First-principles data

With HSE06, we obtain for a pair made of zirconium replacing gallium and nitrogen replacing oxygen in monoclinic Ga2O3 (in its lowest form at each charge) (remark: the pair may not be bound; not checked against measurements) a charge-state +2 relaxation volume, Fermi level pinned to the valence band edge of 11.0 Å^3, a relaxation volume ΔV_rel of the +2 charge state, Fermi energy at the conduction band edge of 25.8 Å^3, a formation energy shift per percent of tensile biaxial (001) strain, q = +2, at EF = EV of -346 meV/% and a ∂E_form/∂ε for [100] uniaxial loading with free lateral relaxation, tensile strain positive, charge +2, Fermi energy at the VBM of -130 meV/%.
With r²SCAN, we obtain for an O atom (bonded to 1 In, 1 Ga and 1 Zn; to 2 In, 1 Ga and 1 Zn without the defect; 3.11 Å from the defect) at an O vacancy holding one H (charge +1; as H on metal; the missing O was bonded to 4 In; nearest metals In at 2.1 Å, In at 2.3 Å, In at 2.5 Å, In at 2.6 Å and Ga at 3.3 Å) in amorphous In-Ga-Zn oxide (In:Ga:Zn = 4:1:1) (remark: such values missed their lab check; a learned potential made the glass) an oxygen-17 quadrupolar coupling C_Q of 4.55 MHz and an EFG asymmetry parameter η of 0.77.
With optB88-vdW on rev-vdW-DF2 geometries, we obtain for an ordered monolayer of the phosphonic acid C12H11O3P (R-PO(OH)2 → RPO3H* + ½ H2, R = biphenyl-4-yl) on bare Ni(111) substrate (3.85 molecules per nm², 2 per cell) (remark: not checked against measurements; uncertain by about 0.2 μB) a ΔM_spin of the FM slab upon adsorption of 0.2 μB per molecule.
With r2SCAN+rVV10, we obtain for the etch step ClF3(g) → ClF (near the surface, with no covalent bond to it) + 2 F (each on 1 Si) (ClF3 breaking its Cl-F bond) on bare 4H-SiC(11-20) (1.07 nm² cell) (remark: not checked against measurements; its electronic state is in doubt) an energy change from the separated reactants to the product of -7.59 eV.
Calculations on an indium-on-phosphorus antisite defect in zinc-blende InP (F-43m, no. 216) (charge 0, spin 1, about C3v symmetry, nucleus: P with 4 In at 2.56 to 2.57 Å, 4.19 Å from the atom with the most spin, mean of 6 alike) with DD-PBE0 on HSE06 geometries yield a Voronoi spin population of the atom of 0.071 electrons.
Calculations on a Zn atom (bonded to 4 O; 3.63 Å from the defect) at an O vacancy holding two H (charge 0; as two H on metals; the missing O was bonded to 4 In; nearest metals In at 1.7 Å, In at 2.4 Å, In at 2.4 Å, In at 2.8 Å and Zn at 3.7 Å) in amorphous oxide of In and Zn in the atomic ratio 2:1 with r²SCAN (remark: not checked against measurements; a learned potential made the glass; includes a lasting rearrangement of the glass; with the core hole its sign may differ) yield a Zn 1s binding energy shift without final-state effects, relative to the Zn average in the defect-free film of 0.27 eV and a change in the atom's initial-state Zn 1s binding energy on introducing the defect of 0.24 eV.
Calculations on Si3Ge (P-4m2) with Tl on 12.5% of the Ge sites (1.5×10²¹ cm⁻³) (ordered alloy, periodic array of neutral dopants, at the undoped r2SCAN lattice, no spin-orbit coupling) with r²SCAN (remark: not checked against measurements) yield an EV − EF of 0.402 eV and an EC − EF of 0.674 eV.
With r2SCAN+rVV10, we obtain for GaN(0001), with three F for every four top Ga atoms, after replacing 5.7 N per nm² by 3 F each (1.05 nm² cell) (remark: a rebuilt layer, which a real surface needn't reach; the polar slab has an unscreened field) an initial mean Bader charge on lifted surface Ga with 3 bonds to added F of 1.79 e, a post-modification mean Bader charge, lifted surface Ga bonded to 3 added F of 2.17 e, a mean length of the intact back bonds to F before the modification (lifted surface Ga bonded to 3 F of the added atoms) of 2.177 Å and a mean length of the intact back bonds to F after the modification (lifted surface Ga bonded to 3 F of the added atoms) of 1.931 Å.
With DD-RSH-CAM, we obtain for an interstitial carbon atom in cubic Mg3CdTe4 (magnesium cadmium telluride) (P-43m, no. 215) (an ordered alloy) (remark: a lower state may be missing; this method missed its lab check on levels) a no-phonon line energy for electron trapping by the defect in charge state +1 of 2.12 eV and a lattice reorganization energy λ (e⁻ capture, initial q = +1) of 1.80 eV.
With r²SCAN, we obtain for an O atom (bonded to 1 In, 1 Ga and 1 Zn; 3.35 Å from the defect) at interstitial H (charge -1; as H on metal; nearest metals Ga at 1.8 Å, In at 1.9 Å, Ga at 3.1 Å, Ga at 3.3 Å and Ga at 3.3 Å) in amorphous mixed oxide of indium, gallium and zinc in the atomic proportions 1:3:2 (remark: not checked against measurements; a learned potential made the glass; usually not the lowest form at this charge; includes a lasting rearrangement of the glass; without the cell's charged background, about 0.2 eV higher per unit of positive charge; with the core hole its sign may differ) an O 1s binding energy shift without final-state effects, relative to the O average in the defect-free film of -0.17 eV and a change in the atom's initial-state O 1s binding energy on introducing the defect of 0.07 eV.
Calculations on the reaction AlH3Cl(a) + Cu(a) → AlH2Cl(a) + CuH(a) on Al/Cu-terminated (001) η2-CuAl (axis setting b < c < a) with harmonic transition-state theory on rev-vdW-DF2 (remark: this method missed its lab check on barriers; no saddle was found on the path) yield a log10 of the forward rate coefficient in s⁻¹ per surface site at 200 °C, for unit coverages of the reactants of 8.4, a log10 of the forward rate coefficient in s⁻¹ per surface site at 300 °C, for unit coverages of the reactants of 9.2, a log10 of the forward rate coefficient in s⁻¹ per surface site at 400 °C, for unit coverages of the reactants of 9.8 and a log10 of the reverse rate coefficient in s⁻¹ per surface site at 300 °C, for unit coverages of the reacting species of 6.4.
Calculations on Ir(acac)3 on Ir(111) precovered with 15.5 × 10¹⁴ Zn atoms/cm² (1.61 nm² cell, acac: acetylacetonate) with r2SCAN+rVV10//rev-vdW-DF2 (remark: the same calculation in rev-vdW-DF2 missed its lab check on clean surfaces; the clean surface was searched harder than the layer; it binds differently on the clean surface) yield a change in adsorption energy relative to the clean surface (positive = weaker binding) of 2.42 eV.
Calculations on one adsorbed copper atom at a step with a triangular microfacet (B type) on the (111) surface of silver with transition-state theory on r2SCAN+rVV10 (remark: this method missed its lab check on barriers) yield a single-path rate of adatom descent at the step via the hopping mechanism at 25 °C of 63000 s⁻¹, a single-path rate of adatom descent at the step via the hopping mechanism at 100 °C of 2.1e+06 s⁻¹, a single-path rate of adatom descent at the step via the hopping mechanism at 250 °C of 1.1e+08 s⁻¹ and a single-path rate of adatom descent at the step via the hopping mechanism at 400 °C of 1e+09 s⁻¹.
With RPBE//rev-vdW-DF2, we obtain for the reaction Al(CH3)3I* → Al(CH3)2I* + CH3* on Al-terminated D023-ZrAl3(110) (remark: this method puts whole depositions too far uphill; an adsorbate has partly split) an energy of reaction with all species adsorbed separately of -0.21 eV.
Calculations on an O atom (bonded to 4 In at 2.13 to 2.29 Å) in amorphous mixed oxide of indium, gallium and zinc in the atomic proportions 3:1:1 (defect-free, quenched sample 6) with LAK on r2SCAN geometries (remark: such values missed their lab check; a learned potential made the glass) yield an oxygen-17 quadrupolar coupling C_Q of -3.08 MHz.
With PBE0-D3(BJ)//ωB97X-D3(BJ), we obtain for the reactant complex of the gas-phase ligand exchange SiH(N(CH3)2)3 + BH3 → SiH2(N(CH3)2)2 + BH2N(CH3)2 (singlet) (remark: not checked against measurements) a H − H(separated reactants) at 298 K of -130.7 kJ/mol.
With r2SCAN+rVV10, we obtain for the band of the Hf-N stretch of N bonded to two C and Hf (mixed with the rock of NH2 bonded to Hf and Si; the lower in wavenumber of 2 such; one mode per cell) at the reacting site after the step N-H* + Hf(NEtMe)4 → N-Hf(NEtMe)3* + HNEtMe on α-cristobalite SiO2(101) with 4.9 NH2 per nm² (1.6 nm² cell) (remark: one of several forms of this termination; the product may have lower forms; less sure, as it couples to atoms that were held) a relative contribution of the named vibration to the band of 22 %.
Calculations on a pair made of a substitutional tellurium impurity and a substitutional selenium impurity in diamond cubic Si (charge 0, atom: Se with 3 Si at 2.43 Å, part of the defect) with r2SCAN ΔSCF (remark: such values missed their lab check, which had only other elements; one k-point can split like atoms by about 0.3 eV) yield an initial-state term of ΔEB(Se 3d) (reference: Se on the Si site, defect charge 0) of -0.93 eV.
Calculations on the elementary step SiHC(CH3)(NCH3)2* + * → SiC(CH3)(NCH3)2* + H* on Co(0001) with optB88-vdW//rev-vdW-DF2 (remark: not checked against measurements) yield an energy of reaction with all species adsorbed separately of -0.81 eV.
With CCSD(T)//ωB97X-D3(BJ), we obtain for O⁺ fragment ion production via e⁻ + WOCl4(AsH3) → WCl4(AsH3) + O⁺ + 2e⁻ in the gas phase (remark: not checked against measurements; some of this molecule's thresholds have a large triples correction) a thermochemical threshold Eth(0 K) of 19.39 eV.
Calculations on SiHI2 adsorbed on Si-terminated TaSi2(10-12) precovered with 9.2 Cl per nm² (1.53 nm² cell) with r2SCAN+rVV10//rev-vdW-DF2 (remark: the same calculation in rev-vdW-DF2 missed its lab check on clean surfaces; the surface itself rearranges; the layer rearranges into a higher form than its reference, and a lower one may exist; an adsorbed state may be short-lived; the layer has a lower arrangement that the search missed; may include a further rebuilding of the surface; the layer is metastable) yield a change in adsorption energy relative to the clean surface (positive = weaker binding) of 1.78 eV.
Calculations on an Al atom (bonded to 4 O at 1.84 to 1.87 Å; 1.7 Å from the defect's centre; 2.7 Å into the amorphous Al2O3 from the interface) at an O vacancy (charge 0; 1.1 Å into the amorphous Al2O3 from the interface) in a stack of all-amorphous ZrO2-on-Al2O3 stack with HSE06 ΔSCF (remark: atoms' shifts narrowly missed their lab check; one small model of the interface; the frozen core made Al's shifts 12% off in test molecules) yield an Al 2p binding energy shift relative to the average inside the defect-free amorphous Al2O3 of -0.95 eV.
With HSE06, we obtain for a pair made of titanium replacing zirconium and germanium replacing zirconium in monoclinic ZrO2 (P21/c, no. 14) (charge +1, spin 1/2, about C1 symmetry, nucleus: O with 3 Zr at 2.12 to 2.22 Å and 1 Ti at 2.37 Å, 2.51 Å from the atom with the most spin) (remark: a lower, rearranged state exists) an isotropic ¹⁷O HFCC of -5.37 MHz, a ¹⁷O anisotropic HFCC A_aniso (A∥ = A_iso + 2A_aniso) of -3.46 MHz, a quadrupolar coupling constant χ of oxygen-17 of -0.96 MHz, an EFG asymmetry parameter η of 0.50, a Voronoi spin population of the atom of 0.017 electrons and a spin-up minus spin-down s occupation in the atom's PAW sphere of 0.001 electrons.
With HSE06, we obtain for the magnesium–vacancy pair in diamond (C) (charge -3, spin 1/2, about Ci symmetry, nucleus: C with 4 C at 1.53 to 1.55 Å, 2.42 Å from the atom with the most spin, mean of 2 alike) a ¹³C hyperfine tensor eigenvalue with the smallest absolute value of 8.44 MHz, an intermediate-magnitude principal value of the ¹³C hyperfine tensor of 8.56 MHz, an A(¹³C) principal value (largest in magnitude) of 14.2 MHz and a part of the ¹³C hyperfine constant a_iso due to core-electron spin polarization of -1.85 MHz.